| Compound | Space group | System | Functional | Result |
|---|---|---|---|---|
| Ga5N2PAs2 | R3m | tellurium substitutional on arsenic (Te(As)) (site 2 of 2), 1 out of 8 | r2SCAN | calculated gap between filled and empty levels 0.000 eV |
| strontium gold zinc germanide Sr2Au4ZnGe3 | P-4m2 | neutral gold monovacancy (V(Au)) (site 2 of 3), 30-atom simulation cell | r2SCAN | mean outward shift of the defect site's first shell of neighbours 0.004 Å; largest shift of a host atom 0.157 Å |
| La3RhPt2Sn3 intermetallic | P31m | neutral tin monovacancy (V(Sn)), pure-element reservoirs, 27-atom supercell | PBEsol | formation energy 2.63 eV |
| lithium monoarsenide (LiAs) | P2_1/c | (010) slab, 10.5 Å thick layer | PET-MAD-S 1.6 (machine-learned potential) | surface energy 0.62 J/m2 |